Calculated properties

LAK predicts that Ti2MoN3 (space group P-3m1) (remark: doubtful: it includes the strain energy of another functional's geometry) has a formation energy of -1.23 eV/atom.